formula	space group	system	functional	remark	result
Rb2VCl3F	Immm	(100) surface, 10.5 Å film	HSE	not the ground state	electron affinity 1.3 eV
monoclinic Ge7S2Se2Te3	No. 8	neutral Se_S (site 1 of 2), calculated in a cell of 56 atoms	GGA-PBEsol	-	theoretical widest gap near the Fermi level 0.337 eV; theoretical gap between filled and empty levels 0.337 eV
monoclinic ZrTa5Mo6	No. 12	neutral v_Ta (site 3 of 3), 24-atom supercell, referenced to the pure elements	optB88-vdW	doubtful: it includes the strain energy of another functional's geometry	formation energy 4.5 eV
orthorhombic SrIrIn2 (001)	No. 63	thickness t = 16.1 Å	DFT-LDA	-	work function 3.8 eV
Ag5Pb2O6	P-31m	neutral Ag vacancy (6-fold site), 26-atom cell, from the pure elements	r²SCAN	-	formation energy 0.5 eV
hexagonal Nb4InB2P (11-20)	No. 187	thickness t = 6.5 Å	r²SCAN	-	mean distance to the nearest neighbour 2.322 Å; distance between the film's outermost nuclei 5.346 Å; shortest distance between two atoms 2.162 Å
orthorhombic Ti2W5	No. 69	Zr_Ti, dopant: Zr, 12.5%	GGA-PBEsol	-	density of states within about 0.4 eV of the Fermi level 0.830 states/eV per atom
rhombohedral FeCoPtNi (11-20)	No. 160	thickness t = 7.8 Å	HSE	doubtful: the k-mesh, or the interpolation on it, may be too coarse	work function 4.5 eV